Within r2SCAN, the 193Ir Mössbauer spectrum of YbIrIn5 [P4/mmm] is found to have a chemical isomer shift of Ir relative to iridium metal of -0.68 mm/s.
Within r2SCAN, Mg3Pd2Ag2 [C2/m] is found to have a mean atoms-in-molecules (AIM) charge on Mg of 1.57 e, a mean atoms-in-molecules (AIM) charge on Pd of -1.57 e and a mean atoms-in-molecules (AIM) charge on Ag of -0.78 e.